Calculated properties

When a (0001)-oriented surface of β-Si3N4 (7.3 Å slab) is calculated with GGA-PBEsol, the conduction band minimum below the vacuum level is 4.0 eV. Experiment gives Si3N4 (amorphous) an electron affinity of 2 eV.
When a slab cut parallel to the (11-20) plane of InBP2 (thickness ≈ 7 Å, indices referred to the ordered cell, As substituted for the outermost P) is calculated with LDA, the conduction band minimum below the vacuum level is 4.6 eV.